DFT results

crystal & space group & system & method & remark & result & expt. \\
\hline
N6 Nb5 & P6₃/mcm, No. 193 & +2% biaxial strain parallel to (112̄0) & DFT-r2SCAN & doubtful & electronic DOS in a window of about ±0.4 eV centered on the Fermi energy 0.289 states/eV per atom & - \\
normal spinel iron orthotitanate & - & - & DFT-PBEsol & - & electronic DOS in a window of about ±0.4 eV centered on the Fermi energy 0.476 states/eV per atom; near-E_F spin polarization -99.23 %; maximum spin magnetic moment on a single atom 3.532 Bohr magnetons & Fe2TiO4 (phase not stated): ordered moment 4.2 μB (for Fe, 4.2 K) \\
hP12-tungsten diboride & - & -2.4% biaxial strain parallel to (101̄0) & DFT-r2SCAN & - & electronic DOS in a window of about ±0.4 eV centered on the Fermi energy 0.239 states/eV per atom; energy difference ΔE with respect to the unstrained lattice 27.72 meV atom⁻¹; direction-averaged in-plane stress σ_ip (positive for tension) -20.71 GPa & - \\
Nb1 O8 W3 & P2/m, No. 10 & - & WC & - & electronic DOS in a window of about ±0.4 eV centered on the Fermi energy 0.393 states/eV per atom & - \\
Ni2 Si1 Ta3 & Fd3̄m, No. 227 & at p = 5 GPa & DFT-PBEsol & doubtful: the average over energy may be far from the value at the Fermi level itself, and can even change the other way & electronic DOS in a window of about ±0.4 eV centered on the Fermi energy 0.830 states/eV per atom & - \\
hexagonal Mg₂Ni & - & under biaxial strain of +2.4% in the (112̄0) plane, other dimensions fixed & DFT (LDA) & - & electronic DOS in a window of about ±0.4 eV centered on the Fermi energy 0.533 states/eV per atom & - \\
Hf2ZrNbO8 & Amm2 & +1% biaxial strain in the (010) plane & LAK & doubtful: the average over energy may be far from the value at the Fermi level itself, and can even change the other way & electronic DOS in a window of about ±0.4 eV centered on the Fermi energy 0.302 states/eV per atom & - \\
Mo1 Si8 W3 & C2/m, No. 12 & - & DFT-PBEsol & - & electronic DOS in a window of about ±0.4 eV centered on the Fermi energy 0.136 states/eV per atom & - \\
hexagonal MnPtGa & - & ISPIN = 1 & DFT-PBEsol & - & electronic DOS in a window of about ±0.4 eV centered on the Fermi energy 1.807 states/eV per atom & - \\
CrN & I4/mmm & - & DFT-PBEsol & - & electronic DOS in a window of about ±0.4 eV centered on the Fermi energy 0.635 states/eV per atom; maximum spin magnetic moment on a single atom 2.065 Bohr magnetons & CrN (NaCl type): ordered moment 2.4 μB (for Cr, low temperature, neutron diffraction) \\
C3 Ge5 Si8 & Cm, No. 8 & +1.2% biaxial strain parallel to (001) & GFN1-xTB (tight binding) & - & electronic DOS in a window of about ±0.4 eV centered on the Fermi energy 0.176 states/eV per atom; energy difference ΔE with respect to the unstrained lattice 3.289 meV atom⁻¹; direction-averaged in-plane stress σ_ip (positive for tension) 2.279 GPa & - \\
As8 B5 In3 & Pm, No. 6 & - & DFT-PBE & - & electronic DOS in a window of about ±0.4 eV centered on the Fermi energy 0.238 states/eV per atom & - \\